Simulation summary

a-Ga2O3, O atom (of a hydroxyl; neighbours Ga at 1.89 Å (which has 4 O), Ga at 1.99 Å (5 O); H at 0.985 Å; 0.98 Å from the defect) at interstitial H (charge +1; as a hydroxyl; nearest metals Ga at 2.4 Å, Ga at 2.5 Å, Ga at 2.8 Å, Ga at 3.3 Å and Ga at 3.3 Å)
functional: r²SCAN with half a core hole
remark: such values missed their lab check; a learned potential made the glass; includes a lasting rearrangement of the glass
chemical shift of the O K absorption edge onset vs. the same atom with the defect absent: 1.97 eV
shift in the center of gravity of the O K-edge absorption relative to the same atom without the defect: 1.18 eV